* rhombohedral perovskite CsGeCl3, kelvin: 350: dynamics in feram Curie temperature in feram 634 K, polarisation at 350 K in feram 31.0 μC/cm²
* rhombohedral CsGeBr3, kelvin: 350: dynamics in feram Curie temperature in feram 83 K, polarisation at 350 K in feram 0.0 μC/cm²
* perovskite-type RbNbO3 in Amm2, kelvin: 425: dynamics in feram Curie temperature in feram 1140 K, polarisation at 425 K in feram 76.8 μC/cm²